Task: estimate the r²SCAN+rVV10 result for an O atom (bonded to H and C; donating an H bond to O) of intact adsorbed acetic acid on dehydrated amorphous SiO2 surface exposing strained silicon atoms and bearing 1.4 free OH groups per square nanometer (coverage 0.69 per nm²) (remark: one small patch, and a learned potential made the glass; the surface is metastable, as it has a lower form; at best metastable, as a reacted form is lower).
Answer: interatomic distance between bonded O and H atoms 1.06 Å, interatomic distance between bonded O and C atoms 1.28 Å, H···A contact length of the donated hydrogen bond (A = O) 1.42 Å and height along the surface normal, measured from the adsorbate-free slab's topmost heavy atom 0.5 Å